Relaxed structures from a DFT study of the reaction O-H* + Si(OMe)4 → O-Si(OMe)3* + MeOH (first ligand exchange) on α-cristobalite SiO2(101) with 4.9 single silanols per nm²

They can include metastable forms, forms that only their symmetry keeps from distorting, and reference structures, such as a clean host or a free molecule. Many lattices were held, and may come from another functional. Learned potentials proposed many of the starting structures, and made any amorphous part.

A slab (4 C, 28 H, 68 O and 33 Si atoms), relaxed in r2SCAN+rVV10 with the first 40 atoms held:
133
Lattice="12.8567 0 0 -2.0524 12.6918 0 0 0 27.5" pbc="T T F"
H 7.08 2.814 6
H 3.353 5.987 6
H -0.375 9.16 6
H 8.755 12.333 6
H 1.73 0.184 6.474
H 10.859 3.357 6.474
H 7.132 6.53 6.474
H 3.405 9.703 6.474
O 5.86 1.102 7.332
O 2.133 4.275 7.332
O 11.262 7.448 7.332
O 7.535 10.621 7.332
Si 6.589 2.542 7.355
Si 2.862 5.715 7.355
Si -0.866 8.888 7.355
Si 8.264 12.061 7.355
Si 2.254 0.294 7.843
O 9.266 0.518 7.774
Si 11.383 3.467 7.843
O 5.539 3.691 7.774
Si 7.656 6.64 7.843
O 1.812 6.864 7.774
Si 3.929 9.813 7.843
O 10.942 10.037 7.774
O 0 2.816 7.898
O 9.129 5.989 7.898
O 5.402 9.162 7.898
O 1.675 12.335 7.898
Si 5.232 0.017 8.345
O 2.383 1.84 8.29
Si 1.505 3.19 8.345
O 11.512 5.013 8.29
Si 10.634 6.363 8.345
O 7.785 8.186 8.29
Si 6.907 9.536 8.345
O 4.058 11.358 8.29
O 7.806 2.577 8.414
O 4.078 5.75 8.414
O 0.351 8.923 8.414
O 9.48 12.096 8.414
Si 10.776 11.239 8.847
Si 9.106 1.718 8.853
O 10.409 2.676 8.866
Si 5.378 4.894 8.854
O 6.682 5.847 8.869
Si 1.646 8.068 8.853
O 2.958 9.011 8.869
O -0.773 12.19 8.867
O 5.285 0.614 9.845
O 1.556 3.836 9.821
O 10.662 6.987 9.832
O 6.933 10.165 9.831
O 8.919 1.138 10.346
O 10.533 10.663 10.333
O 5.181 4.339 10.363
O 1.4 7.523 10.357
O 0.158 2.086 11.186
O 9.242 5.271 11.233
O 1.788 11.568 11.207
Si 4.642 0.284 11.286
Si 0.905 3.521 11.257
Si 10.008 6.702 11.274
O 5.493 8.509 11.257
Si 6.297 9.937 11.295
O 3.627 1.502 11.635
O -0.141 4.692 11.626
O 8.979 7.886 11.636
O 5.323 11.15 11.685
Si 11.069 10.82 11.85
Si 9.427 1.296 11.874
Si 5.656 4.511 11.902
Si 1.896 7.666 11.889
O 3.376 7.026 12.021
O -0.325 10.154 11.971
O 10.922 0.722 12.068
O 7.135 3.914 12.132
Si 12.467 1.07 12.332
O 9.501 2.86 12.296
O 5.731 6.071 12.344
Si 4.898 7.453 12.319
O -1.619 12.376 12.267
O 2.068 3.519 12.381
Si 8.693 4.252 12.374
O 11.176 6.696 12.394
O 2.028 9.202 12.387
O 7.464 9.862 12.414
Si 1.18 10.588 12.355
O 5.75 0.234 12.454
Si 3.38 2.646 12.749
O 8.448 0.47 12.841
O 4.636 3.669 12.841
Si -0.374 5.824 12.761
O 0.899 6.822 12.846
Si 8.797 9.022 12.786
O 10.043 10.053 12.826
Si 5.075 12.204 12.973
O 5.052 8.258 13.744
O -0.183 1.791 13.787
O 8.881 4.946 13.841
O 1.174 11.37 13.771
H 5.009 9.843 13.852
H 0.722 1.753 14.13
O 4.915 10.821 14.063
O 3.055 1.942 14.185
H 5.961 1.953 14.214
H 9.795 5.018 14.154
O -0.706 5.096 14.182
O 8.669 8.334 14.244
H 3.305 1.01 14.259
H -0.448 4.167 14.252
H 8.464 7.393 14.268
H 1.931 11.421 14.395
H 4.593 8.05 14.567
O 6.851 0.153 14.682
C 6.58 1.516 14.997
H 7.519 2.071 15.069
Si 4.466 11.328 15.675
O 2.867 11.803 15.8
H 6.04 1.561 15.944
O 4.3 9.693 16.081
H 8.91 0.39 16.159
H 1.935 10.18 16.731
H 1.026 11.713 16.685
C 2.012 11.267 16.817
O 5.469 11.717 16.902
C 8.401 0.118 17.088
H 4.191 8.125 17.384
C 4.587 9.144 17.355
H 7.867 0.994 17.47
H 5.666 9.114 17.537
H 2.394 11.528 17.808
H 7.096 12.512 17.826
H 4.124 9.716 18.166

A slab (4 C, 28 H, 68 O and 33 Si atoms), relaxed in r2SCAN+rVV10 with the first 40 atoms held:
133
Lattice="12.8567 0 0 -2.0524 12.6918 0 0 0 27.5" pbc="T T F"
H 7.08 2.814 6
H 3.353 5.987 6
H -0.375 9.16 6
H 8.755 12.333 6
H 1.73 0.184 6.474
H 10.859 3.357 6.474
H 7.132 6.53 6.474
H 3.405 9.703 6.474
O 5.86 1.102 7.332
O 2.133 4.275 7.332
O 11.262 7.448 7.332
O 7.535 10.621 7.332
Si 6.589 2.542 7.355
Si 2.862 5.715 7.355
Si -0.866 8.888 7.355
Si 8.264 12.061 7.355
Si 2.254 0.294 7.843
O 9.266 0.518 7.774
Si 11.383 3.467 7.843
O 5.539 3.691 7.774
Si 7.656 6.64 7.843
O 1.812 6.864 7.774
Si 3.929 9.813 7.843
O 10.942 10.037 7.774
O 0 2.816 7.898
O 9.129 5.989 7.898
O 5.402 9.162 7.898
O 1.675 12.335 7.898
Si 5.232 0.017 8.345
O 2.383 1.84 8.29
Si 1.505 3.19 8.345
O 11.512 5.013 8.29
Si 10.634 6.363 8.345
O 7.785 8.186 8.29
Si 6.907 9.536 8.345
O 4.058 11.358 8.29
O 7.806 2.577 8.414
O 4.078 5.75 8.414
O 0.351 8.923 8.414
O 9.48 12.096 8.414
Si 5.38 4.891 8.846
Si 10.774 11.236 8.85
Si 9.108 1.72 8.851
O 10.409 2.677 8.866
O 6.679 5.852 8.866
Si 1.652 8.066 8.859
O 2.954 9.022 8.866
O -0.774 12.187 8.87
O 5.229 0.636 9.83
O 1.55 3.819 9.833
O 10.69 7.016 9.816
O 6.889 10.194 9.827
O 5.208 4.273 10.327
O 10.509 10.654 10.331
O 8.939 1.15 10.355
O 1.483 7.501 10.367
O 9.233 5.332 11.192
Si 10.018 6.747 11.249
Si 4.605 0.418 11.299
O 0.151 2.117 11.251
Si 0.906 3.55 11.284
O 5.466 8.56 11.281
Si 6.274 9.964 11.302
O 1.801 11.682 11.376
O 3.595 1.637 11.623
O -0.136 4.741 11.618
O 8.987 7.939 11.584
O 5.287 11.166 11.738
Si 5.714 4.519 11.843
Si 11.079 10.807 11.839
Si 9.462 1.377 11.872
Si 1.956 7.692 11.909
O -0.309 10.158 11.903
O 10.921 0.738 12.11
O 7.185 3.905 12.104
O 5.841 6.098 12.145
O 9.595 2.945 12.238
O 3.432 7.077 12.153
Si 8.727 4.301 12.341
O 2.06 9.244 12.339
O -1.631 12.363 12.251
O 5.815 0.509 12.363
Si 12.477 1.065 12.371
O 2.049 3.583 12.43
O 11.172 6.747 12.383
Si 4.985 7.448 12.359
O 7.48 9.951 12.381
Si 1.166 10.595 12.41
Si -0.364 5.883 12.746
Si 8.775 9.058 12.736
Si 3.405 2.764 12.777
O 4.666 3.78 12.823
O 0.911 6.87 12.839
O 10.07 10.021 12.838
Si 5.071 12.366 12.803
O 8.418 0.638 12.858
O 8.945 5.004 13.801
O -0.156 1.72 13.85
O 5.267 8.004 13.867
O 1.025 11.198 13.889
H 9.857 4.972 14.13
H 6.207 8.096 14.096
O 8.403 8.313 14.141
H 0.729 1.603 14.221
O 3.168 2.088 14.231
O -0.731 5.176 14.171
H -0.325 4.319 14.347
H 8.736 7.414 14.255
O 4.8 11.785 14.29
H 3.936 1.601 14.581
H 1.715 11.276 14.576
O 5.759 1.239 15.254
H 4.584 8.972 15.361
Si 4.111 12.379 15.634
H 5.414 3.192 15.75
H 6.669 9.899 15.876
H 6.884 12.612 15.874
O 2.717 11.615 15.963
O 4.669 9.39 16.231
C 5.655 2.256 16.256
H 6.411 8.294 16.606
C 6.042 9.328 16.574
H 6.598 2.371 16.795
C 8.506 0.062 16.871
H 2.033 9.889 16.854
O 5.089 12.34 16.92
H 4.86 2.023 16.973
H 8.591 1.117 17.149
C 2.343 10.893 17.143
H 6.15 9.761 17.57
H 1.51 11.418 17.614
H 7.017 12.153 17.586
H 3.186 10.817 17.829

A slab (4 C, 28 H, 68 O and 33 Si atoms), relaxed in r2SCAN+rVV10 with the first 40 atoms held:
133
Lattice="12.8567 0 0 -2.0524 12.6918 0 0 0 27.5" pbc="T T F"
H 7.08 2.814 6
H 3.353 5.987 6
H -0.375 9.16 6
H 8.755 12.333 6
H 1.73 0.184 6.474
H 10.859 3.357 6.474
H 7.132 6.53 6.474
H 3.405 9.703 6.474
O 5.86 1.102 7.332
O 2.133 4.275 7.332
O 11.262 7.448 7.332
O 7.535 10.621 7.332
Si 6.589 2.542 7.355
Si 2.862 5.715 7.355
Si -0.866 8.888 7.355
Si 8.264 12.061 7.355
Si 2.254 0.295 7.843
O 9.267 0.518 7.773
Si 11.383 3.467 7.843
O 5.539 3.691 7.773
Si 7.656 6.64 7.843
O 1.812 6.864 7.773
Si 3.929 9.813 7.843
O 10.941 10.037 7.773
O 0 2.816 7.898
O 9.129 5.989 7.898
O 5.402 9.162 7.898
O 1.675 12.335 7.898
Si 5.232 0.017 8.345
O 2.383 1.84 8.29
Si 1.505 3.19 8.345
O 11.512 5.013 8.29
Si 10.634 6.363 8.345
O 7.785 8.186 8.29
Si 6.907 9.536 8.345
O 4.058 11.358 8.29
O 7.806 2.577 8.414
O 4.078 5.75 8.414
O 0.351 8.923 8.414
O 9.481 12.096 8.414
Si 10.778 11.24 8.847
Si 9.106 1.719 8.853
O 10.408 2.676 8.864
Si 5.376 4.889 8.851
O 6.68 5.845 8.867
Si 1.65 8.067 8.851
O 2.956 9.018 8.869
O -0.771 12.189 8.867
O 5.285 0.657 9.823
O 1.558 3.839 9.819
O 10.654 6.987 9.836
O 6.909 10.165 9.834
O 8.936 1.135 10.349
O 5.16 4.287 10.336
O 10.555 10.668 10.34
O 1.431 7.506 10.351
O 0.159 2.105 11.192
O 1.856 11.629 11.234
Si 4.663 0.371 11.277
Si 0.908 3.538 11.257
O 9.227 5.323 11.28
Si 10.017 6.734 11.297
O 5.567 8.475 11.313
Si 6.317 9.913 11.317
O 3.603 1.545 11.618
O -0.141 4.711 11.614
O 9.021 7.944 11.672
O 5.286 11.095 11.703
Si -1.735 10.843 11.843
Si 9.45 1.34 11.873
Si 5.681 4.465 11.859
Si 1.962 7.66 11.872
O 7.151 3.827 12.034
O 3.434 7.017 12.013
O -0.264 10.188 11.955
O 10.93 0.725 12.084
Si 12.476 1.085 12.338
O 9.567 2.906 12.251
O 5.805 6.023 12.25
O 2.078 9.207 12.336
Si 1.255 10.603 12.33
O -1.592 12.4 12.258
O 5.821 0.408 12.397
O 2.067 3.558 12.388
Si 8.672 4.248 12.366
O 11.205 6.718 12.403
Si 4.969 7.402 12.366
O 7.526 9.949 12.388
Si 3.38 2.679 12.749
Si -0.336 5.847 12.749
O 8.426 0.561 12.843
O 4.648 3.681 12.836
O 0.937 6.845 12.83
Si 8.836 9.099 12.801
Si 5.097 12.263 12.821
O 10.135 10.062 12.852
O -0.166 1.805 13.792
O 1.383 11.369 13.76
O 8.736 4.878 13.861
O 5.135 8.02 13.853
H 0.744 1.777 14.127
O 3.03 1.967 14.175
H -0.478 4.179 14.223
O -0.584 5.14 14.199
H 9.601 5.126 14.205
H 3.375 1.071 14.293
O 8.691 8.475 14.29
H -0.629 8.72 14.29
O 4.939 11.687 14.32
H 4.384 7.833 14.456
H 7.879 7.986 14.463
H 1.208 10.785 14.527
H 4.156 11.167 14.546
H 3.263 5.527 14.712
O 2.934 7.459 15.302
C -0.311 8.629 15.33
H 1.637 5.821 15.364
C 2.697 6.052 15.484
O 0.933 9.334 15.5
H -0.208 7.569 15.579
H -1.067 9.083 15.974
Si 2.284 8.69 16.146
H 5.315 9.314 16.101
O 3.325 9.935 16.082
H 3.041 5.742 16.473
C 4.607 9.854 16.734
H 4.968 10.872 16.872
O 2.006 8.1 17.631
H 4.516 9.356 17.704
H 0.267 9.044 18.291
C 1.286 8.826 18.625
H 1.789 9.769 18.866
H 1.241 8.207 19.521

A slab (4 C, 28 H, 68 O and 33 Si atoms), relaxed in r2SCAN+rVV10 with the first 40 atoms held:
133
Lattice="12.8567 0 0 -2.0524 12.6918 0 0 0 27.5" pbc="T T F"
H 7.08 2.814 6
H 3.353 5.987 6
H -0.375 9.16 6
H 8.755 12.333 6
H 1.73 0.184 6.474
H 10.859 3.357 6.474
H 7.132 6.53 6.474
H 3.405 9.703 6.474
O 5.86 1.102 7.332
O 2.133 4.275 7.332
O 11.262 7.448 7.332
O 7.535 10.621 7.332
Si 6.589 2.542 7.355
Si 2.862 5.715 7.355
Si -0.866 8.888 7.355
Si 8.264 12.061 7.355
Si 2.254 0.295 7.843
O 9.267 0.518 7.773
Si 11.383 3.467 7.843
O 5.539 3.691 7.773
Si 7.656 6.64 7.843
O 1.812 6.864 7.773
Si 3.929 9.813 7.843
O 10.941 10.037 7.773
O 0 2.816 7.898
O 9.129 5.989 7.898
O 5.402 9.162 7.898
O 1.675 12.335 7.898
Si 5.232 0.017 8.345
O 2.383 1.84 8.29
Si 1.505 3.19 8.345
O 11.512 5.013 8.29
Si 10.634 6.363 8.345
O 7.785 8.186 8.29
Si 6.907 9.536 8.345
O 4.058 11.358 8.29
O 7.806 2.577 8.414
O 4.078 5.75 8.414
O 0.351 8.923 8.414
O 9.481 12.096 8.414
Si 9.1 1.72 8.846
O 10.41 2.668 8.866
Si 5.38 4.892 8.851
O 6.681 5.85 8.864
Si 1.648 8.063 8.853
O 2.954 9.016 8.868
Si 10.779 11.24 8.851
O -0.772 12.192 8.868
O 5.245 0.652 9.83
O 1.566 3.816 9.83
O 10.687 7.008 9.822
O 6.926 10.156 9.838
O 8.858 1.147 10.335
O 5.207 4.308 10.345
O 1.429 7.475 10.344
O 10.567 10.677 10.351
O 0.157 2.122 11.248
O 9.28 5.281 11.198
Si 4.641 0.385 11.302
Si 0.942 3.539 11.287
Si 10.036 6.711 11.26
O 5.486 8.5 11.281
Si 6.286 9.907 11.298
O 1.837 11.64 11.278
O -0.102 4.73 11.617
O 8.996 7.892 11.62
O 3.602 1.562 11.684
O 5.295 11.122 11.669
Si 9.432 1.32 11.835
O 10.899 0.654 11.923
Si 5.712 4.518 11.871
Si 1.945 7.651 11.87
Si 11.086 10.847 11.874
O 3.412 7.007 12.04
O -0.3 10.206 12.04
O 7.192 3.904 12.089
O 5.828 6.085 12.248
Si 12.405 1.084 12.325
O 9.579 2.877 12.252
Si 8.74 4.256 12.34
O 2.064 9.208 12.273
O -1.653 12.397 12.323
O 5.837 0.422 12.387
O 2.09 3.551 12.419
O 11.194 6.723 12.392
Si 4.934 7.427 12.369
O 7.466 9.88 12.411
Si 1.242 10.597 12.364
Si 3.431 2.717 12.817
O 4.679 3.744 12.831
Si -0.344 5.853 12.753
O 0.912 6.867 12.848
Si 8.793 9.026 12.755
O 10.054 10.04 12.833
Si 5.098 12.269 12.802
O 8.448 0.543 12.852
O 12.475 1.828 13.771
O 8.957 4.969 13.796
O 1.439 11.281 13.82
O 4.994 8.049 13.866
H 9.866 4.944 14.131
O -0.688 5.122 14.172
H 8.637 7.354 14.224
O 8.572 8.318 14.208
H 5.84 8.371 14.193
O 3.325 2.114 14.308
H -0.384 4.207 14.251
O 4.943 11.645 14.288
H -0.887 8.87 14.37
H 12.276 1.203 14.5
H 2.874 1.275 14.465
H 0.744 11.08 14.48
H 4.076 11.283 14.502
H 8.131 12.11 14.618
O -0.713 10.671 15.345
C -1.051 9.275 15.369
O 10.004 12.4 15.414
H 8.792 10.689 15.458
C 8.707 11.778 15.482
H 10.758 9.121 15.637
O 1.645 0.389 16.046
H -0.404 8.758 16.081
Si -1.488 11.872 16.128
H 0.7 2.242 16.188
H 8.201 12.083 16.4
C 1.43 1.633 16.727
H 2.38 2.164 16.747
O 10.94 11.429 17.628
H 1.078 1.46 17.749
H -0.514 9.989 18.195
C -0.993 10.897 18.574
H -0.218 11.63 18.822
H -1.55 10.649 19.478

A slab (4 C, 28 H, 68 O and 33 Si atoms), relaxed in r2SCAN+rVV10 with the first 40 atoms held:
133
Lattice="12.8567 0 0 -2.0524 12.6918 0 0 0 27.5" pbc="T T F"
H 7.08 2.814 6
H 3.353 5.987 6
H -0.375 9.16 6
H 8.755 12.333 6
H 1.73 0.184 6.474
H 10.859 3.357 6.474
H 7.132 6.53 6.474
H 3.405 9.703 6.474
O 5.86 1.102 7.332
O 2.133 4.275 7.332
O 11.262 7.448 7.332
O 7.535 10.621 7.332
Si 6.589 2.542 7.355
Si 2.862 5.715 7.355
Si -0.866 8.888 7.355
Si 8.264 12.061 7.355
Si 2.254 0.295 7.843
O 9.267 0.518 7.773
Si 11.383 3.467 7.843
O 5.539 3.691 7.773
Si 7.656 6.64 7.843
O 1.812 6.864 7.773
Si 3.929 9.813 7.843
O 10.941 10.037 7.773
O 0 2.816 7.898
O 9.129 5.989 7.898
O 5.402 9.162 7.898
O 1.675 12.335 7.898
Si 5.232 0.017 8.345
O 2.383 1.84 8.29
Si 1.505 3.19 8.345
O 11.512 5.013 8.29
Si 10.634 6.363 8.345
O 7.785 8.186 8.29
Si 6.907 9.536 8.345
O 4.058 11.358 8.29
O 7.806 2.577 8.414
O 4.078 5.75 8.414
O 0.351 8.923 8.414
O 9.481 12.096 8.414
Si 9.111 1.722 8.848
Si 10.773 11.237 8.848
O 10.408 2.681 8.863
Si 5.379 4.892 8.852
O 6.68 5.849 8.865
Si 1.65 8.066 8.855
O 2.955 9.019 8.867
O -0.773 12.185 8.868
O 5.249 0.623 9.848
O 1.539 3.84 9.818
O 10.677 7.016 9.818
O 6.919 10.161 9.832
O 8.96 1.148 10.348
O 5.197 4.303 10.348
O 10.492 10.662 10.33
O 1.451 7.494 10.355
O 0.149 2.121 11.23
O 9.193 5.356 11.198
Si 4.612 0.376 11.314
Si 0.89 3.562 11.261
Si 9.997 6.761 11.251
O 5.468 8.544 11.311
Si 6.277 9.949 11.294
O 1.765 11.657 11.291
O -0.16 4.742 11.603
O 8.982 7.963 11.595
O 5.298 11.185 11.628
O 3.61 1.598 11.664
Si 11.05 10.823 11.838
Si 9.456 1.393 11.871
Si 5.687 4.526 11.876
Si 1.928 7.676 11.893
O -0.343 10.154 11.903
O 10.918 0.769 12.148
O 7.162 3.916 12.128
O 3.402 7.058 12.112
O 9.579 2.965 12.224
O 5.797 6.096 12.233
O -1.638 12.377 12.247
Si 8.707 4.316 12.345
O 2.034 9.233 12.318
Si 1.146 10.588 12.346
Si 12.481 1.088 12.373
O 2.056 3.608 12.376
O 11.151 6.744 12.386
Si 4.938 7.456 12.395
O 7.458 9.954 12.399
O 5.769 0.377 12.452
Si -0.389 5.873 12.74
O 8.383 0.665 12.823
Si 3.37 2.752 12.779
O 4.655 3.741 12.846
O 0.885 6.866 12.834
Si 8.76 9.071 12.758
O 10.045 10.053 12.848
Si 5.107 12.301 12.792
O -0.105 1.764 13.835
O 8.931 5.008 13.809
O 1.088 11.233 13.825
O 5.077 8.052 13.901
H 0.821 1.752 14.128
H 9.845 4.982 14.134
O 2.989 2.132 14.226
O -0.745 5.152 14.161
H 5.97 8.28 14.193
O 8.426 8.331 14.169
H -0.383 4.268 14.301
H 8.694 7.407 14.252
O 5.094 11.658 14.27
H 1.836 11.108 14.439
H 4.285 11.264 14.64
H 3.624 1.563 14.708
H 5.72 2.579 15.028
H 6.883 1.268 15.342
H 3.223 8.932 15.523
O 4.877 0.846 15.735
C 5.984 1.768 15.708
O 2.939 10.953 15.763
H -0.101 12.068 15.886
C 2.786 9.604 16.261
H 1.725 9.383 16.397
H 2.074 0.976 16.666
H 6.161 2.175 16.707
Si 2.717 12.267 16.757
C 0.041 12.588 16.839
H 5.41 11.432 16.852
H 3.309 9.493 17.215
O 1.274 12.207 17.46
H -0.764 12.321 17.522
H 7.826 0.226 17.754
C 5.207 11.984 17.775
O 3.816 12.272 17.933
H 5.529 11.392 18.633

A slab (4 C, 28 H, 68 O and 33 Si atoms), relaxed in r2SCAN+rVV10 with the first 40 atoms held:
133
Lattice="12.8567 0 0 -2.0524 12.6918 0 0 0 27.5" pbc="T T F"
H 7.08 2.814 6
H 3.353 5.987 6
H -0.375 9.16 6
H 8.755 12.333 6
H 1.73 0.184 6.474
H 10.859 3.357 6.474
H 7.132 6.53 6.474
H 3.405 9.703 6.474
O 5.86 1.102 7.332
O 2.133 4.275 7.332
O 11.262 7.448 7.332
O 7.535 10.621 7.332
Si 6.589 2.542 7.355
Si 2.862 5.715 7.355
Si -0.866 8.888 7.355
Si 8.264 12.061 7.355
Si 2.254 0.294 7.843
O 9.266 0.518 7.774
Si 11.383 3.467 7.843
O 5.539 3.691 7.774
Si 7.656 6.64 7.843
O 1.812 6.864 7.774
Si 3.929 9.813 7.843
O 10.942 10.037 7.774
O 0 2.816 7.898
O 9.129 5.989 7.898
O 5.402 9.162 7.898
O 1.675 12.335 7.898
Si 5.232 0.017 8.345
O 2.383 1.84 8.29
Si 1.505 3.19 8.345
O 11.512 5.013 8.29
Si 10.634 6.363 8.345
O 7.785 8.186 8.29
Si 6.907 9.536 8.345
O 4.058 11.358 8.29
O 7.806 2.577 8.414
O 4.078 5.75 8.414
O 0.351 8.923 8.414
O 9.48 12.096 8.414
Si 9.103 1.72 8.849
O 10.41 2.67 8.868
Si 5.379 4.892 8.852
O 6.681 5.85 8.865
Si 1.648 8.063 8.851
O 2.954 9.017 8.869
Si 10.78 11.24 8.851
O -0.772 12.192 8.869
O 5.23 0.647 9.834
O 1.556 3.829 9.823
O 10.688 7.011 9.82
O 6.928 10.159 9.837
O 8.883 1.149 10.343
O 5.207 4.311 10.348
O 1.429 7.46 10.334
O 10.568 10.679 10.352
O 0.166 2.122 11.242
O 9.281 5.285 11.197
Si 4.635 0.405 11.317
Si 0.928 3.553 11.277
Si 10.034 6.716 11.257
O 5.486 8.507 11.282
Si 6.285 9.913 11.296
O 1.829 11.661 11.325
O -0.126 4.735 11.612
O 8.986 7.895 11.608
O 3.607 1.591 11.698
O 5.296 11.131 11.662
Si 9.443 1.328 11.85
Si 5.717 4.522 11.873
Si 1.95 7.642 11.856
Si 11.092 10.84 11.874
O 10.913 0.673 11.975
O 3.417 6.996 12.029
O -0.296 10.196 12.035
O 7.195 3.906 12.088
O 5.836 6.09 12.247
O 2.08 9.203 12.238
Si 12.433 1.09 12.338
O 9.581 2.886 12.262
Si 8.741 4.264 12.343
O -1.648 12.389 12.331
O 5.845 0.443 12.385
O 2.084 3.59 12.399
O 11.189 6.737 12.391
Si 4.935 7.427 12.365
O 7.466 9.888 12.41
Si 1.243 10.579 12.375
Si -0.351 5.864 12.749
Si 8.791 9.026 12.747
Si 3.415 2.756 12.82
O 4.688 3.75 12.842
O 0.916 6.866 12.837
O 10.057 10.034 12.828
Si 5.099 12.279 12.797
O 8.453 0.546 12.858
O -0.285 1.847 13.771
O 8.952 4.983 13.797
O 4.985 8.049 13.863
O 1.43 11.186 13.867
H 9.861 4.958 14.134
O -0.695 5.145 14.173
H 8.631 7.353 14.217
O 8.575 8.318 14.2
H 5.829 8.377 14.192
O 3.263 2.177 14.317
H -0.341 4.253 14.291
O 4.931 11.643 14.278
H 8.478 11.936 14.387
H 12.406 1.261 14.537
H 0.694 10.996 14.485
H 4.075 11.24 14.461
H 2.477 1.664 14.551
H 11.013 8.904 15.018
H -0.093 8.682 15.257
O -0.739 10.624 15.391
C 8.888 11.748 15.381
H 9.06 10.675 15.497
O 10.113 12.495 15.518
C -0.978 9.221 15.601
O 1.699 0.441 16.076
H 8.173 12.087 16.133
H 1.668 12.643 16.051
Si -1.388 11.886 16.186
C 2.981 0.379 16.732
H -1.141 9.021 16.662
H 3.275 1.398 16.977
H 0.869 12.471 17.646
O -1.654 11.362 17.699
H 9.631 12.607 18.289
C 10.555 12.168 18.68
H 0.411 0.283 19.013
H 10.314 11.53 19.53

A slab (16 H, 64 O and 32 Si atoms), relaxed in r2SCAN+rVV10 with the first 40 atoms held:
112
Lattice="12.8567 0 0 -2.0524 12.6918 0 0 0 27.5" pbc="T T F"
H 7.08 2.814 6
H 3.353 5.987 6
H -0.375 9.16 6
H 8.755 12.333 6
H 1.73 0.184 6.474
H 10.859 3.357 6.474
H 7.132 6.53 6.474
H 3.405 9.703 6.474
O 5.86 1.102 7.332
O 2.133 4.275 7.332
O 11.262 7.448 7.332
O 7.535 10.621 7.332
Si 6.589 2.542 7.355
Si 2.862 5.715 7.355
Si -0.866 8.888 7.355
Si 8.264 12.061 7.355
Si 2.254 0.294 7.843
O 9.266 0.518 7.774
Si 11.383 3.467 7.843
O 5.539 3.691 7.774
Si 7.656 6.64 7.843
O 1.812 6.864 7.774
Si 3.929 9.813 7.843
O 10.942 10.037 7.774
O 0 2.816 7.898
O 9.129 5.989 7.898
O 5.402 9.162 7.898
O 1.675 12.335 7.898
Si 5.232 0.017 8.345
O 2.383 1.84 8.29
Si 1.505 3.19 8.345
O 11.512 5.013 8.29
Si 10.634 6.363 8.345
O 7.785 8.186 8.29
Si 6.907 9.536 8.345
O 4.058 11.358 8.29
O 7.806 2.577 8.414
O 4.078 5.75 8.414
O 0.351 8.923 8.414
O 9.48 12.096 8.414
Si 1.646 8.065 8.849
Si 9.106 1.719 8.856
O 10.409 2.674 8.866
Si 5.378 4.894 8.856
O 6.681 5.848 8.867
O 2.955 9.014 8.869
Si 10.783 11.239 8.854
O -0.773 12.197 8.866
O 5.258 0.655 9.826
O 1.54 3.835 9.821
O 10.654 7.007 9.822
O 6.936 10.145 9.84
O 1.394 7.485 10.335
O 8.912 1.155 10.359
O 5.181 4.342 10.364
O 10.605 10.67 10.354
O 0.077 2.153 11.206
O 9.201 5.335 11.229
O 1.785 11.645 11.235
Si 4.597 0.385 11.269
Si 0.86 3.571 11.253
Si 9.986 6.755 11.265
O 5.464 8.511 11.289
Si 6.288 9.91 11.296
O 3.563 1.579 11.612
O -0.167 4.769 11.588
O 8.97 7.958 11.613
O 5.28 11.133 11.611
Si 9.389 1.363 11.895
Si 5.644 4.524 11.906
Si 1.903 7.659 11.859
Si 11.079 10.882 11.891
O 3.373 7.009 12.004
O 10.865 0.757 12.131
O 7.125 3.933 12.138
O -0.304 10.273 12.141
O 9.498 2.928 12.282
O 2.053 9.215 12.264
O -1.661 12.45 12.27
O 5.759 0.416 12.395
Si 12.413 1.134 12.363
O 2.015 3.579 12.387
Si 8.672 4.311 12.377
O 5.733 6.079 12.351
O 11.152 6.76 12.386
Si 4.883 7.452 12.363
O 7.439 9.914 12.428
Si 1.251 10.614 12.377
Si 3.33 2.71 12.749
Si -0.398 5.881 12.745
O 8.346 0.572 12.846
O 4.603 3.705 12.838
O 0.881 6.871 12.837
Si 8.782 9.072 12.785
O 10.022 10.11 12.83
Si 5.033 12.253 12.755
O -0.22 1.854 13.812
O 8.879 5.019 13.833
O 5 8.209 13.805
O 1.5 11.296 13.837
H 0.68 1.795 14.167
O 2.971 2.003 14.173
H 9.787 5.018 14.17
O -0.747 5.142 14.153
H 8.589 7.4 14.248
O 8.629 8.363 14.229
H 2.414 11.261 14.159
O 4.686 11.526 14.172
H -0.444 4.231 14.258
H 5.103 10.671 14.333
H 3.36 1.14 14.355
H 4.967 7.67 14.6
